First-principles data

wurtzite AlN, substitutional Ti on the Al site adjacent to substitutional Hf on the Al site (Ti_Al–Hf_Al), charge 0, spin 1, about C1 symmetry, nucleus: N with 2 Al at 1.82 to 1.85 Å, 1 Hf at 2.02 Å and 1 Ti at 2.02 Å, 2.02 Å from the atom with the most spin by PBEsol on HSE06 geometries (remark: the sign means little, as η is near 1) => quadrupole coupling eQVzz/h of ¹⁴N 0.53 MHz
BN [F-43m], C on N's site next to a vacancy of B, charge 0, spin 1, about C3v symmetry, nucleus: N with 3 B at 1.53 Å, with the most spin, mean of 3 alike by r2SCAN on HSE06 geometries => quadrupole coupling eQVzz/h of ¹⁴N 1.97 MHz, net spin on the atom (in its Voronoi cell) 0.541 electrons